{"compound": "Hf3TiNb2CoSb2", "space_group": "Amm2", "method": "r²SCAN", "B0 [GPa]": 147}
{"compound": "AlGa₃As₂Sb₂", "space_group": "Amm2, no. 38", "method": "GGA-PBEsol", "B0 [GPa]": 59}
{"compound": "Hf₂AgLi₃Ba₄S₁₀", "space_group": "P1, no. 1", "method": "PET-OMat-S+D3(BJ) (machine-learned potential)", "B0 [GPa]": 45}
{"compound": "Al₃CuAg", "space_group": "I4mm, no. 107", "method": "EAM (force field)", "B0 [GPa]": 102}
{"compound": "BeCdSnSiP4", "space_group": "I-4", "method": "r²SCAN", "B0 [GPa]": 80}
{"compound": "Fe3CoNi3", "space_group": "R3m", "method": "MEAM (force field)", "B0 [GPa]": 190}
{"compound": "SnPbSSe", "space_group": "R3̄m, no. 166", "method": "MACE-MPA-0 (machine-learned potential)", "B0 [GPa]": 48}
{"compound": "GaAlInBP₄", "space_group": "Pm, no. 6", "method": "SevenNet-l3i5 (machine-learned potential)", "B0 [GPa]": 63}
{"compound": "Nb6Zn2Mg3In", "space_group": "I4mm", "method": "PET-OMat-S (machine-learned potential)", "B0 [GPa]": 111}
{"compound": "D1a Ni₄Mo", "method": "MACE-MPA-0 (machine-learned potential)", "B0 [GPa]": 221}
{"compound": "AlZrSc₂C", "space_group": "P4/mmm, no. 123", "method": "GAM", "B0 [GPa]": 121}
{"compound": "ZrScS₃", "space_group": "P6̄c2, no. 188", "method": "GGA-PBEsol", "B0 [GPa]": 46}
{"compound": "GaZn₈Ca₂Sr", "space_group": "R3̄m, no. 166", "method": "PET-OMat-S (machine-learned potential)", "B0 [GPa]": 47}
{"compound": "Be₂AsN₃", "space_group": "Cmc2₁, no. 36", "method": "GGA-PBEsol", "B0 [GPa]": 198}
{"compound": "NiCo₃Fe₁₂", "space_group": "Pm3̄m, no. 221", "method": "r²SCAN", "B0 [GPa]": 188}
{"compound": "CoMn₃", "space_group": "Fm3̄m, no. 225", "method": "GGA-PBEsol", "remark": "doubtful", "B0 [GPa]": 198}
{"compound": "Fe₄NbZr₃P₄", "space_group": "Pm, no. 6", "method": "r²SCAN", "B0 [GPa]": 222}
{"compound": "CuCo₃Nb₂", "space_group": "Ama2, no. 40", "method": "MACE-MPA-0 (machine-learned potential)", "B0 [GPa]": 210}
{"compound": "Ga₂NiHf₆", "space_group": "P6̄2m, no. 189", "method": "GGA-PBEsol", "B0 [GPa]": 131}
{"compound": "In₂BP₃", "space_group": "I4̄m2, no. 119", "method": "GGA-PBEsol", "B0 [GPa]": 87}
{"compound": "Pb₂Sr₂NaB₃N₆", "space_group": "Fmmm, no. 69", "method": "GGA-PBEsol", "B0 [GPa]": 81}
{"compound": "ZnLi₃Ru₂Zr₆", "space_group": "I4mm, no. 107", "method": "GGA-PBEsol", "B0 [GPa]": 95}
{"compound": "Au₄Pd₃", "space_group": "Immm, no. 71", "method": "EAM (force field)", "B0 [GPa]": 175}
{"compound": "V8Cr", "space_group": "I4/mmm", "method": "GGA-PBEsol", "B0 [GPa]": 205}
{"compound": "Rb2TlBr3", "space_group": "Immm", "method": "MACE-MPA-0 (machine-learned potential)", "B0 [GPa]": 13}
{"compound": "TiZr₂HfN₄", "space_group": "P3m1, no. 156", "method": "PET-MAD-S 1.6 (machine-learned potential)", "B0 [GPa]": 233}
{"compound": "La4RuAu3", "space_group": "Pmm2", "method": "GGA-PBEsol", "B0 [GPa]": 75}
{"compound": "SnSi₅C₆", "space_group": "R3, no. 146", "method": "SevenNet-0+D3(BJ) (machine-learned potential)", "B0 [GPa]": 214}
{"compound": "CuCd2AlS4", "space_group": "I-4", "method": "r²SCAN", "B0 [GPa]": 72}
{"compound": "ScBaAs", "space_group": "P4/nmm, no. 129", "method": "PET-MAD-S 1.6 (machine-learned potential)", "B0 [GPa]": 25}
{"compound": "Rh₈RuOs", "space_group": "P2/m, no. 10", "method": "GGA-PBEsol", "B0 [GPa]": 312}
{"compound": "Pt₂W₅Cr", "space_group": "P4̄m2, no. 115", "method": "SevenNet-0 (machine-learned potential)", "B0 [GPa]": 309}